Simulation summary

[DFT (r2SCAN)] KCu3S2 (#12): mass density = 4.58 g/cm^3, decomposition energy (negative if stable) = 23 meV/atom, cohesive energy = 3.65 eV/atom; vs observed: density = 4.46 g/cm³ (CsAg3S2 type, X-ray density, X-ray diffraction)
[r2SCAN+U] MnRhF6 (#2): ΔEf = -2.27 eV/atom
[r2SCAN+rVV10] CsBaInThTe5 (#36): Young's modulus of elasticity = 28 GPa
[r2SCAN+rVV10] AgPbBiTe3 (#44): computed band-gap energy = 0.00 eV; vs observed: AgPbBiTe3 (cubic, Fm-3m): band gap = 0.28 eV